Computed values

* Ti₃MoAl₂ (space group P3̄m1): DFT-r2SCAN density 5.10 g/cc, energy relative to competing phases -30 meV/atom, cohesive energy 4.90 eV atom⁻¹, total density of states (TDOS) at EF 0.34 per eV per atom
* La₄Sb₃Cl (space group I4/mmm): r2SCAN+rVV10 density 6.05 g/cc, energy relative to competing phases 30 meV/atom, cohesive energy 4.97 eV atom⁻¹, total density of states (TDOS) at EF 0.41 per eV per atom
* Ti₄In₂CO (space group P3̄m1): r2SCAN+rVV10 modulus of rigidity (G) 87 GPa, E-modulus 217 GPa
* KTiIO6 (space group P312): DFT-r2SCAN self-trapped hole level depth 2.50 eV, EST (hole) 0.854 eV
* Fe₄Ni₅ (space group I4/mmm): DFT-r2SCAN area-weighted mean surface energy from the Wulff construction 2.424 J/m^2, Wulff shape flatness 1.04, elongation ratio of the Wulff shape 1, ECS sphericity 0.95, E_f of a 5 nm nanoparticle 0.119 eV atom⁻¹
* RbCdBr₃ (space group Pnma): DFT-r2SCAN bulk modulus 19 GPa
* Sc5AsTe5 (space group Cm): DFT-r2SCAN net magnetization 0.00 Bohr magnetons per atom
* LuSn₃ (space group Cmcm): DFT-r2SCAN modulus of rigidity (G) 36 GPa, E-modulus 91 GPa
* Lu₃SbO₇ (space group Cmcm): DFT-HSE06 calculated lowest direct bandgap 4.87 eV, calculated band gap with SOC 4.57 eV
* Pu2Al3Ge3 (space group Pmmm): r2SCAN+rVV10 formation enthalpy -0.44 eV atom⁻¹
* Y16CuZn7S32 (space group P-43m): r2SCANh cell volume per atom 23.5 Å3/atom
* Ca₃PdAs₂ (space group Pnma): r2SCAN+rVV10 calculated band gap Eg 0.38 eV
* Cs₂AuZn (space group R3m): rev-vdW-DF2 cell volume per atom 46.1 Å3/atom
* La2AlTe (space group Cmcm): DFT-r2SCAN formation enthalpy -1.12 eV atom⁻¹
* PbSn₃Te₄(100) surface (space group Pm3̄m): r2SCAN+rVV10 surface energy γ 0.34 J/m^2
* ThCr₂Ge₂C(001) surface (space group P4/mmm): r2SCAN+rVV10 E_vac − EF 2.73 eV
* NiHg₇As₈P₈ (space group P1): r2SCAN+rVV10 net magnetization 0.00 Bohr magnetons per atom
* Nb3B2 (space group P4/mbm): DFT-PBEsol density 8.02 g/cc, energy relative to competing phases -22 meV/atom, total density of states (TDOS) at EF 0.29 per eV per atom [lab value: density = 8 g/cm³ (X-ray)]
* YSc3O6 (space group Ibca): evGW0 calculated band gap Eg 6.92 eV
* Ba3Sc4O9 (space group R-3m): an estimate of Ce³⁺'s light (r2SCAN+U ΔSCF and a learned potential's force constants, scaled to measurement) estimated Eem (Ce³⁺, 5d→4f) 2.34 eV
* ScInTe₃ (space group Cmc2₁): optB86b-vdW net magnetization 0.00 Bohr magnetons per atom
* Ti₄MoC₄ (space group I4/m), Oᵢ center: DFT-r2SCAN volume change on inserting one O atom -0.4 Å^3, net cell magnetic moment change ΔM for one added O atom 1.44 Bohr magnetons
* cubic CuSe₂(100) surface: DFT-r2SCAN (remark: on (100), O next to Cu, H to Se) r2SCAN dissociative adsorption energy of H₂O (adjacent fragments) 1.40 eV
* Cd3ZnSe4 (space group P-43m): r2SCAN+rVV10 calculated band gap Eg 1.15 eV
* La2Pd4Al3 (space group Cmce): r2SCAN+rVV10 bulk modulus 105 GPa
* Y₃H₂ (space group P6₃/mmc): r2SCAN+rVV10 density 4.36 g/cc, energy relative to competing phases 19 meV/atom, cohesive energy 4.02 eV atom⁻¹, total density of states (TDOS) at EF 0.53 per eV per atom
* Gd₂Fe₁₇C₃(112̄0) surface (space group R3̄m), slab: large: RPBE RPBE adsorption energy of O -1.85 eV
* Mg₂In₂Te₅ (space group P3̄m1): r2SCANh calculated band gap Eg 1.29 eV
* NaTlBi₄(111) surface (space group Cmcm): r2SCAN+rVV10 E_vac − EF 3.68 eV
* TiSn₃Ge₈Te₁₂ (space group Cm): r2SCAN+rVV10 cell volume per atom 28.5 Å3/atom
* YbAl₃(BO₃)₄ (space group R32): DFT-r2SCAN (remark: the magnetic order is undecided) largest atom-resolved magnetic moment 0.94 Bohr magnetons, magnetisation μ0M 0.07 T, min(E_non-FM) − EFM 0.0 meV per magnetic atom
* In₂V₂O₇ (space group C2/m): r2SCANh calculated band gap Eg 1.30 eV